Q: What does LDA give for hexagonal TiNb10VB24 (P-6m2, #187) (compare: mixture)?
A: The volume in LDA is 8.76 Å³ per atom, the formation energy in LDA is -0.812 eV per atom and the largest moment on an atom in LDA is 0.00 μB.

Q: What does LDA give for orthorhombic TiMoAl2Si2 (F222, #22) (compare: mixture)?
A: The volume in LDA is 14.18 Å³ per atom and the formation energy in LDA is -0.450 eV per atom.

Task: estimate the LDA result for orthorhombic ErCo3Si2 (Imma, #74) (compare: mixture) (remark: 4f levels left out).
Answer: volume in LDA 12.62 Å³ per atom and formation energy in LDA -0.849 eV per atom

Task: estimate the LDA result for La3TiSb5 (P63/mcm) (compare: elements).
Answer: volume in LDA 26.00 Å³ per atom and formation energy in LDA -1.063 eV per atom

Task: estimate the LDA result for BeAl2SiO6 (Pna21) (compare: mixture).
Answer: volume in LDA 7.91 Å³ per atom and formation energy in LDA -3.268 eV per atom

Task: estimate the LDA result for tetragonal Lu2InSi2 (P4/mbm, #127) (compare: mixture).
Answer: volume in LDA 19.02 Å³ per atom and formation energy in LDA -0.677 eV per atom

Q: What does LDA give for cubic Ca3ZnO4 (I-43m, #217) (compare: mixture)?
A: The volume in LDA is 12.07 Å³ per atom and the formation energy in LDA is -2.858 eV per atom.

Task: estimate the LDA result for cubic Ho3Ni6Ge2 (Im-3m, #229) (compare: mixture) (remark: 4f levels left out).
Answer: volume in LDA 14.43 Å³ per atom and formation energy in LDA -0.662 eV per atom